DFT results

double perovskite Sr$_{2}$AlNbO$_{6}$, ε_[111] = +3%, uniaxial; HSE06; theoretical smallest valence-to-conduction band gap at the same k-point: 4.384 eV
tetragonal Mg$_{2}$CdZnTe$_{4}$ (P-4m2); PBEsol; cell volume per atom: 32 Å3/atom
Ba2GeO4 (Fddd); PBEsol; cell volume per atom: 18 Å3/atom
rhombohedral Zr$_{2}$Ir$_{3}$In$_{2}$ (R-3m); r2SCAN; lowest zone-centre optic mode frequency (negative when imaginary): 72.61 1/cm
orthorhombic Li$_{3}$BiSe$_{4}$ (Cmmm); HSE06 (remark: without LO-TO splitting); highest-frequency Γ mode without LO–TO splitting: 311 1/cm
rhombohedral SrIrZn$_{2}$ (R3m); HSE06; bulk modulus K: 63 GPa
orthorhombic Hf$_{2}$N$_{2}$S (Immm); LDA; cell volume per atom: 16 Å3/atom
tetragonal Mg$_{3}$AuZn$_{2}$ (P4/mmm); PET-MAD-S 1.6 (machine-learned potential); cell volume per atom: 17 Å3/atom
tetragonal VHfCN (I4$_{1}$md); PBEsol; elastic modulus C$_{33}$: 507.6 GPa; elastic modulus C$_{44}$: 134.1 GPa; ν$_{H}$: 0.240; longitudinal wave speed c$_{L}$ in a polycrystal: 6.990 km s⁻¹; polycrystalline shear wave velocity: 4.086 km s⁻¹; Debye temperature (elastic): 619.0 K
tetragonal KAlGeO$_{4}$ (I-4); PBEsol; lowest zone-centre optic mode frequency (negative when imaginary): 105.2 1/cm; average high-frequency dielectric constant: 2.579; polarization-averaged long-wavelength refractive index: 1.606; refractive index difference n$_{e}$ − n$_{o}$: -0.007
rhombohedral HfSH$_{2}$ (R3m); HSE12s; cell volume per atom: 11 Å3/atom
tetragonal BaNi$_{2}$Pb$_{2}$O$_{7}$ (I4/mmm), at the lattice parameters of BaNi$_{2}$Sn$_{2}$O$_{7}$; MS0; near-Fermi-level density of states (DOS, window half-width ≈ 0.4 eV): 0.069 states/eV per atom; spin polarization near E$_{F}$: 74.79 %; maximum site-projected spin moment: 1.704 Bohr magnetons
tetragonal V$_{7}$Cr (I4/mmm); HSE06; near-Fermi-level density of states (DOS, window half-width ≈ 0.2 eV): 1.178 states/eV per atom
triclinic Sc$_{2}$SnSi$_{3}$O$_{11}$ (P1); SevenNet-l3i5+D3(BJ) (machine-learned potential); VRH shear modulus G: 26.19 GPa; VRH-averaged elastic modulus E: 65.81 GPa; ν$_{H}$: 0.256
rhombohedral Ga$_{5}$Al$_{3}$As$_{8}$ (R3m); PBEsol; cell volume per atom: 23 Å3/atom
Cd2Be3S3Se2 (R3m); PBEsol (remark: doubtful); static dielectric constant: 10
cubic CaLiYIn (F-43m); HSE12s+SOC; lowest zone-centre optic mode frequency (negative when imaginary): 114.0 1/cm
cubic HfScZn$_{2}$ (Fm-3m); r2SCAN; lowest zone-centre optic mode frequency (negative when imaginary): 144.5 1/cm; electron-phonon coupling constant λ: 0.279; electronic mean free path at T = 300 K: 4.598 nm
tetragonal Hf$_{3}$Zn$_{2}$In (P4/mmm); PET-OMat-S (machine-learned potential); cell volume per atom: 19 Å3/atom
monoclinic Sr$_{3}$Ca$_{5}$N$_{4}$F$_{4}$ (Cm); HSE06; cell volume per atom: 17 Å3/atom
tetragonal Zr$_{2}$AgCu (P4/mmm); SOGGA; near-Fermi-level density of states (DOS, window half-width ≈ 0.2 eV): 0.935 states/eV per atom; Fermi-surface average of v$_{F}$: 4.429 10⁵ m/s; VRH shear modulus G: 45.02 GPa; VRH-averaged elastic modulus E: 120.2 GPa; elastic modulus C$_{11}$: 158.8 GPa; elastic modulus C$_{12}$: 87.69 GPa
Ti2MoRuN2 (Imm2); HSE06; near-Fermi-level density of states (DOS, window half-width ≈ 0.4 eV): 0.369 states/eV per atom
orthorhombic TaPt (Amm2), at the lattice parameters of MoPt; r2SCAN; theoretical electronic band gap: 0.0 eV; vs measured: unstrained TaPt (phase not stated): band gap 0 eV (a metal, no gap)
trigonal Cd$_{2}$Cu$_{4}$S$_{3}$Se$_{3}$ (P3m1); PBEsol; lowest zone-centre optic mode frequency (negative when imaginary): 23.12 1/cm